First-principles data

## interstitial H in amorphous In-Ga-O with an In/Ga atomic ratio of 1/5, 180-atom sample no. 7
HISS + transition-state theory with r²SCAN prefactors results
remark: a learned potential made the glass; the activation energy is too high, to judge by measurements
E_a(D) of the defect (q = +1, 100–400 °C): 1.53 eV
log10 of the diffusion pre-exponential factor D_0 in cm²/s, charge state +1, 100 to 400 °C: -0.7

## interstitial H in amorphous In-Ga-Zn-O with an In:Ga:Zn atomic ratio of 3:2:1, 174-atom sample no. 1
HSE06 (relaxed in HSE06) + transition-state theory with r²SCAN prefactors results
remark: a learned potential made the glass; the activation energy is too high, to judge by measurements
E_a(D) of the defect (q = +1, 100–400 °C): 1.26 eV
log10 of the diffusion pre-exponential factor D_0 in cm²/s, charge state +1, 100 to 400 °C: -1.1

## interstitial H in amorphous In-Ga-Zn-O with an In:Ga:Zn atomic ratio of 1:1:2, mean over samples
DD-PBE0 + transition-state theory with r²SCAN prefactors results
remark: a learned potential made the glass; the activation energy is too high, to judge by measurements
E_a(D) of the defect (q = +1, 100–400 °C): 1.21 eV

## interstitial H in amorphous Ga-Zn oxide (Ga:Zn = 2:1), 168-atom sample no. 4
HSE06 (relaxed in HSE06) + transition-state theory with r²SCAN prefactors results
remark: a learned potential made the glass; the activation energy is too high, to judge by measurements
E_a(D) of the defect (q = +1, 100–400 °C): 1.41 eV
log10 of the diffusion pre-exponential factor D_0 in cm²/s, charge state +1, 100 to 400 °C: -0.5